DFT results

At the r²SCAN with HSE06 band edges level, Cl on O's site in CsCa(N3)3·H2O (P-1) (in equilibrium with the phases into which the crystal would decompose) shows a defect formation energy ΔHD,q (q = +1, EF = EV) of 0.41 eV.
At the r²SCAN with HSE06 band edges level, Ho at the La position in La2YRhO6 (P21/c, monoclinic) (in the growth that favours it most) shows a defect formation energy ΔHD,q (q = 0, EF = EV) of 0.70 eV.
According to r²SCAN with HSE06 band edges, Nb at the Mo position in In2MoO6 (P42/mnm, tetragonal) (in the growth that favours it most) has a defect formation energy ΔHD,q (q = 0, EF = EV) of 1.39 eV and a defect formation energy ΔHD,q (q = -1, EF = EV) of 2.19 eV.
According to r²SCAN with HSE06 band edges, Rh at the Al position in alpha-aluminum oxide (R-3c, rhombohedral) (in the growth that favours it most) (remark: further charges may be stable) has a defect formation energy ΔHD,q (q = +4, EF = EV) of -1.38 eV, a defect formation energy ΔHD,q (q = +1, EF = EV) of -1.25 eV and a defect formation energy ΔHD,q (q = 0, EF = EV) of 0.71 eV.